DFT results

* O vacancy near the monoclinic-ZrO$_{2}$(001)/amorphous-SiO$_{2}$ interface, 1.9 Å from interface 2 in a-SiO$_{2}$, coordinated by 2 Si: r2SCAN (remark: one site in one model; not converged with the cell's size; the same calculation in HSE06 missed its lab check) ε(+2/0) − E$_{VBM}$ (monoclinic ZrO$_{2}$) 2.01 eV